Task: estimate the CAM-B3LYP result for Li<sub>8</sub>O<sub>2</sub>Br<sub>3</sub>Cl (No. 38) (remark: doubtful: it includes the strain energy of another functional's geometry).
Answer: energy of mixing from Li4OBr2 and Li4OCl2 in the I4/mmm structure 3.021 meV/atom

Q: What does LAK give for Li<sub>4</sub>OBrCl (No. 63) (remark: doubtful: it includes the strain energy of another functional's geometry)?
A: The energy of mixing from Li4OBr2 and Li4OCl2 in the I4/mmm structure is 5.988 meV/atom.

Q: What does DFT (LDA) give for Li8O2BrCl3 (Amm2)?
A: The energy of mixing from Li4OBr2 and Li4OCl2 in the I4/mmm structure is 4.197 meV/atom.